Calculated properties

compound  system  functional  remark  minimum F-Hf distance between adsorbate F and surface Hf [Å]
F2 adsorbate on a bare m-HfO2(001) slab  coverage 0.95 per nm², reacted: split into 2 × F (on Hf), 1 F-F bond opened  r2SCAN+rVV10  the surface is metastable, as it has a lower form  1.94